First-principles data

- GeSiO4 in I-4, +2.4% biaxial strain in the (110) plane: rigid-ion Morse (force field) (remark: doubtful) direction-averaged in-plane stress σip (positive for tension) 2.420 GPa
- SrCaTi2O6 in I-42m, No. 121, (001)-plane biaxial strain: -3.6%, cell clamped out of plane: r²SCAN+D3(BJ)-ATM (remark: doubtful) effective mass of electrons 0.91 m_0